Mg<sub>4</sub>PdAl in No. 97 / LDA / density of states within about 0.2 eV of the Fermi level: 0.322 states/eV per atom
(110)-oriented BaCd<sub>2</sub> surface in No. 74, 4.4 Å thick film / PBEsol (remark: doubtful) / density of states within about 0.2 eV of the Fermi level: 0.504 states/eV per atom